First-principles data

When Cs2GeHgSe4 (I-42m, #121) (-3.6% [110] uniaxial strain) is calculated with r2SCAN (remark: without LO-TO splitting), the highest-frequency Γ mode without LO–TO splitting is 267 cm⁻¹.
We ran PBEsol on BaCaO6SrTe (Cm, #8) (remark: without LO-TO splitting) and found that its highest-frequency Γ mode without LO–TO splitting is 718 cm⁻¹.
We ran PBEsol+D3 on FI3 (Cmc21, #36) (remark: without LO-TO splitting) and found that its highest-frequency Γ mode without LO–TO splitting is 362 cm⁻¹.
When AsBrZn2 (I-42d, #122) (at the lattice parameters of Zn2PBr) is calculated with r2SCAN (remark: without LO-TO splitting), the highest-frequency Γ mode without LO–TO splitting is 313 cm⁻¹.
We ran r2SCAN on Co4Mo (I4/m, #87) (remark: without LO-TO splitting) and found that its highest-frequency Γ mode without LO–TO splitting is 246 cm⁻¹.
When Bi2In3P (P3m1, #156) is calculated with LDA (remark: without LO-TO splitting), the highest-frequency Γ mode without LO–TO splitting is 287 cm⁻¹.
We ran r2SCAN on K4O6SSe (P3m1, #156) (-1% (0001) biaxial strain) (remark: without LO-TO splitting) and found that its highest-frequency Γ mode without LO–TO splitting is 968 cm⁻¹.
We ran r2SCAN on Ga2AlBN4 (P-42m) (+0.75% biaxial strain in the (001) plane) (remark: without LO-TO splitting) and found that its highest-frequency Γ mode without LO–TO splitting is 758 cm⁻¹.